Formula; Symmetry; Method; Result
Al2Ir2FeMnNb2; No. 115; DFT (LDA); "DOS within ~0.2 eV of EF 0.305 states/eV per atom; spin polarization ratio near the Fermi energy 65.00 %; maximum local spin moment 1.027 μB"
NiPd2SiGe2; No. 115; DFT (LDA); DOS within ~0.2 eV of EF 0.308 states/eV per atom